DFT results

a free-standing (112) film of 8 cation layers cut from tetragonal (P42/nmc) Hf0.5Zr0.5O2, indexed on a 3.6 × 3.6 × 5.2 Å cell, Hf and Zr in alternate planes, with 1 HF taken up on each face per 37 Å² cell / r2SCAN+rVV10 (remark: not checked against measurements; it may have no barrier to the lower form; sensitive to the arrangement of H; only metastable; the k-mesh can miss a band edge) / ionization energy of the surface with the higher vacuum level 8.32 eV / IE (lower-E_vac face) 8.22 eV / EA (higher-vacuum-level surface) 3.85 eV / electron affinity Eea of the termination with the lower vacuum energy 3.75 eV / theoretical band-gap energy (counting any surface states) 4.5 eV
Pca2_1 HfO₂ (011) slab in vacuum (8 cation layers), polar direction c, 37 Å² surface cell with 1 H⁺ attached to the negative face and 1 Cl⁻ to the positive face / r2SCAN+rVV10 (remark: not checked against measurements; sensitive to the arrangement of H; the k-mesh can miss a band edge) / ionisation potential at the positive polar surface 8.38 eV / ionization energy of the negative polar surface 5.66 eV / electron affinity of the positive polar surface 4.29 eV / χ (P⁻ surface) 1.57 eV / theoretical band-gap energy (counting any surface states) 4.1 eV
freestanding ZrO₂ membrane with (101) faces and 5 cation layers, derived from the tetragonal P42/nmc polymorph, indexed with a = 3.6 Å, b = 3.6 Å, c = 5.2 Å, coverage of 5 H₂O per 45 Å² on each surface / one-shot HSE06 on r2SCAN+rVV10 orbitals and geometries (remark: not checked against measurements; some molecules are loosely bound and turn easily; sensitive to the arrangement of H; the k-mesh can miss a band edge) / ionization energy of the surface with the higher vacuum level 7.37 eV / IE (lower-E_vac face) 6.16 eV / EA (higher-vacuum-level surface) 1.84 eV / electron affinity Eea of the termination with the lower vacuum energy 0.63 eV / theoretical band-gap energy (counting any surface states) 5.5 eV